Computed values

With r2SCAN meta-GGA, we obtain for hexagonal Cs$_{3}$OBr (P6$_{3}$/mmc) a ρ of 4.34 g/cc, an energy relative to competing phases of -28 meV per atom and a cohesive energy of the solid of 2.76 eV atom⁻¹.

With r2SCAN+U, we obtain for Ruddlesden-Popper Sr$_{3}$Cr$_{2}$O$_{7}$ (I4/mmm) (remark: the magnetic order is undecided) a maximum on-site magnetic moment of 1.65 Bohr magnetons and a spontaneous magnetization of 0.00 T.